Q: What does HSE06 hybrid DFT give for YScCu<sub>2</sub>O<sub>4</sub> [No. 164] ((0001) plane strained biaxially by -3.6%)?
A: The theoretical smallest direct gap is 3.938 eV.

Task: estimate the HSE06 hybrid DFT result for Ba<sub>2</sub>SrSn<sub>2</sub>O<sub>7</sub> [No. 139] (pressure: 5 GPa).
Answer: theoretical smallest direct gap 4.561 eV

Q: What does PBEsol0 give for zinc-blende Si<sub>0.5</sub>Ge<sub>0.5</sub>?
A: The theoretical smallest direct gap is 3.334 eV.

Task: estimate the DD-r²SCANH result for C<sub>5</sub>H<sub>10</sub>N<sub>2</sub>O<sub>5</sub> [No. 15].
Answer: theoretical smallest direct gap 9.042 eV

Q: What does DD-PBE0 give for NaSrHfBiO<sub>6</sub> [No. 216]?
A: The theoretical smallest direct gap is 3.710 eV.

Q: What does HSE06 hybrid DFT give for RbMg<sub>2</sub>Zn<sub>2</sub>As<sub>3</sub> [No. 115]?
A: The theoretical smallest direct gap is 1.805 eV.

Q: What does PBE0-1/3 give for BaPd<sub>2</sub>S<sub>4</sub> [No. 11] ((001) plane strained biaxially by -1.6%)?
A: The theoretical smallest direct gap is 3.097 eV.

Q: What does HSE06 hybrid DFT give for TiHf<sub>2</sub>S<sub>6</sub> [No. 162]?
A: The theoretical smallest direct gap is 2.015 eV.